PBEsol ΔSCF on HSE06 geometries predicts that an N atom (bonded to 3 Si at 1.68 to 1.77 Å; bonded to the added Si; 6.5 Å into the amorphous Si3N4 from the other interface) at interstitial Si (charge 0; 6.6 Å into the amorphous Si3N4 from the interface) in a stack of SiO2 on Si3N4 (remark: atoms' shifts narrowly missed their lab check; one small model of the interface; includes a wider rearrangement of the stack; a bond of the stack has broken; not converged with the cell's size) has a N 1s core-level shift relative to the same atom in the defect-free structure of -0.54 eV and a contribution of initial-state effects to the nitrogen 1s XPS shift compared with the same atom without the defect of -0.12 eV.